Computed values

reaction Hf(N(CH3)2)3(NH2)(Cp)* + H* → Hf(N(CH3)2)2(NH2)(Cp)* + HN(CH3)2* on Hf/N-terminated HfN(100) | rev-vdW-DF2 (remark: a much lower path may exist) | r(Hf···N) of the scissile bond in the transition structure: 3.67 Å | nitrogen-hydrogen distance in the activated complex (bond being formed): 1.42 Å | TS imaginary mode frequency with a frozen slab (absolute value): 615 1/cm | net QTAIM charge on the adsorbate in the transition state: -0.78 e | change in forward activation energy on including zero-point energy: -0.01 eV